Computed values

r2SCAN meta-GGA predicts that Fe1 Ga1 Ge2 (#63) has a cell volume per atom of 18 A^3/atom.
r²SCAN+rVV10 gives B1 S3 Sb1 Se1 (#19) a cell volume per atom of 24 A^3/atom.
r2SCAN meta-GGA gives Dy2 Eu3 Si3 (#42) a cell volume per atom of 26 A^3/atom.
r2SCAN meta-GGA predicts that Ir1 O3 Sr1 (#63) has a cell volume per atom of 12 A^3/atom.
r2SCAN meta-GGA gives Ir4 Th1 Zr3 (#25) a cell volume per atom of 20 A^3/atom.
r2SCAN meta-GGA predicts that Ti2Mo3Al5 (C2/m) has a cell volume per atom of 15 A^3/atom.
r2SCAN meta-GGA predicts that C5 Ti3 W4 (#166) has a cell volume per atom of 11 A^3/atom.
r²SCAN+rVV10 gives WOI2 (C2/m) a cell volume per atom of 25 A^3/atom.